DFT results

We ran r2SCAN+rVV10 on C22H27Cl2NPb in C2 and found that its conduction-band effective mass at 13° from the c axis is 3.3 m_e, its electron effective mass at 13° from the normal to the bc plane is 3.7 m_e and its b-axis electron effective mass is 3.9 m_e.

We ran r2SCAN+U on CuK2P2O7 in Pnma and found that its average partial charge on potassium by Bader partitioning is 0.88 e, its average partial charge on copper by Bader partitioning is 1.30 e, its average partial charge on phosphorus by Bader partitioning is 3.85 e and its average partial charge on oxygen by Bader partitioning is -1.54 e.

When WMo3Te6Se2 in P-6m2 is calculated with r2SCAN+rVV10, the energy separation ΔE to the next valence band is 0.07 eV.

We ran DFT (r2SCAN) on 119Sn Mössbauer spectroscopy of SnNi4Y in F-43m and found that its tin isomer shift referenced to SnO2 or CaSnO3 is 1.69 mm/s and its quadrupole splitting ΔEQ of Sn is 0.00 mm/s.

When AuNd2P2O in C2/m is calculated with DFT (r2SCAN), the L* is 67, the a* (CIELAB colour) is -3, the colour coordinate b* is 0.00 and the C* (CIELAB color) is 3.

When InK2Cl3 in Pmmn is calculated with r2SCAN+rVV10 shifted to the HSE06 gap, the RI at 589 nm (along a) is 1.86, the refractive index at 589 nm for light polarized along b is 1.85 and the refractive index for 589 nm light polarised parallel to the c-axis is 1.92.

When WRbBr6 in C2/c is calculated with r2SCAN+U+rVV10 shifted to the HSE06 gap, the refractive index at 589 nm for light polarized at 9° to a is 2.14, the refractive index at 589 nm for light polarized along b is 2.16 and the 589 nm index of refraction with vibration direction nearly normal to (001) is 2.48.

We ran DFT (r2SCAN) on V2CuSe4 in Pm and found that its shear elastic modulus is 28.6 GPa, its modulus of elasticity in tension is 74.3 GPa, its transverse contraction ratio is 0.30, its mass per unit volume is 5.65 g cm⁻³, its incompressibility K is 61.6 GPa and its A^U is 0.45.

When Ga12NiLa2 in P4/nbm is calculated with DFT (r2SCAN), the unscreened plasma frequency is 3.85 eV, the Fermi velocity vF (rms) is 6.87 ×10⁵ m/s, the ρ0λ product is 26.4 ×10⁻¹⁶ Ω m², the lowest Drude plasma frequency is 2.26 eV, the largest principal value of ωp is 4.44 eV and the product of resistivity and electron mean free path along the most favourable axis is 20.7 ×10⁻¹⁶ Ω m².

When Ir3RuLa2P4 in P-4m2 is calculated with DFT (r2SCAN), the L* is 72, the a* (CIELAB colour) is -1, the colour coordinate b* is 2 and the C* (CIELAB color) is 2.

When SnIn3Sr in Cmcm is calculated with DFT (r2SCAN), the average Bader volume of Sr is 23.7 Å³, the average Bader volume of In is 30.8 Å³ and the average Bader volume of Sn is 35.1 Å³.

We ran DFT (r2SCAN) on UFeGa in P-62m and found that its shortest Fe–Ga bond length is 2.58 angstrom and its shortest U–Fe bond length is 2.83 angstrom.